DFT results

r2SCAN run on Sr₂Ir₄Ge₃As (#115) finished: states at Fermi level with spin-orbit coupling = 0.39 per eV per atom
r2SCAN+rVV10 shifted to the HSE06 gap run on K₃DySc₂Te₆ (#12) (remark: 4f levels left out) finished: calculated onset above band gap = 0.74 eV, onset of direct absorption at 10 per μm = 2.54 eV, direct absorption at 589 nm = 0.00 per μm, efficiency of an ideal solar cell 0.5 μm thick by direct absorption = 9.0 %
r2SCAN run on ZnMnPa2O8 (C2) finished: electrons per atom (filled shells, Zn 3d) = 9.9, band centre from the valence band top (filled shells, Zn 3d) = -4.32 eV, electrons per atom (filled shells, Mn 3d) = 4.8, band centre from the valence band top (filled shells, Mn 3d) = -3.07 eV, electrons per atom (filled shells, Pa 6d) = 1.5, band centre from the valence band top (filled shells, Pa 6d) = -3.63 eV
r2SCAN run on MgCuAg₁₄ (#38) finished: states at the Fermi level = 0.29 per eV per atom
r2SCAN run on Ca₂RhSnO₆ (#14) finished: mean Bader charge (Ca) = 1.60 e, mean Bader charge (Rh) = 1.64 e, mean Bader charge (Sn) = 2.53 e, mean Bader charge (O) = -1.23 e
r2SCAN run on PdIrF₆ (#163), 193Ir Mössbauer spectrum finished: isomer shift against Ir metal (Ir) = -1.72 mm/s
r2SCAN+rVV10 run on SrMnBi₂ (#139) (remark: metallic, and in good metals electrons carry most of the heat) finished: bulk over shear modulus = 1.42, longitudinal sound speed = 3.11 km/s, transverse sound speed = 1.87 km/s, mean sound speed = 2.07 km/s, Debye temperature = 199 K, minimum lattice thermal conductivity = 0.40 W/(m K)
r2SCAN run on SrMo₂Ge₂C (#123) finished: colour CIELAB (L*) = 76, colour CIELAB (a*) = 0.00, colour CIELAB (b*) = 6, colour CIELAB (C*) = 6
r2SCAN+rVV10 run on Rb₂MnU₂Se₆ (#12) finished: states at the Fermi level = 0.24 per eV per atom
HSE06 run on Rb₃TlMn₂Br₈ (#164) finished: calculated band gap = 4.4 eV
r2SCAN+U+rVV10 shifted to the HSE06 gap run on CoSb₂F₈ (#12) finished: refractive index at 589 nm (at 23° from a) = 1.59, refractive index at 589 nm (along b) = 1.64, refractive index at 589 nm (at 36° from c) = 1.66
r2SCAN run on La₂Pd₄AuAs₃ (#115) finished: mean Bader charge (La) = 1.68 e, mean Bader charge (Pd) = -0.41 e, mean Bader charge (Au) = -0.49 e, mean Bader charge (As) = -0.41 e
r2SCAN run on TaRhPt₂ (#38) finished: plasma frequency = 1.96 eV, rms Fermi velocity = 2.68 ×10⁵ m/s, resistivity times mean free path = 42.5 ×10⁻¹⁶ Ω m², lowest plasma frequency = 1.80 eV, highest plasma frequency = 2.07 eV, resistivity times mean free path along best axis = 41.1 ×10⁻¹⁶ Ω m²
r2SCAN+U run on FrCrMo₂O₈ (#164) finished: electron mass (in the ab plane) = 1.6 m_e, electron mass (along c) = 25 m_e
r2SCAN run on La3Mg3PdAu2 (P-62m) finished: plasma frequency = 3.59 eV, rms Fermi velocity = 3.91 ×10⁵ m/s, resistivity times mean free path = 15.8 ×10⁻¹⁶ Ω m², lowest plasma frequency = 3.38 eV, highest plasma frequency = 3.97 eV, resistivity times mean free path along best axis = 13.5 ×10⁻¹⁶ Ω m²
r2SCAN run on CaIn2 (P63/mmc) finished: bulk modulus = 46 GPa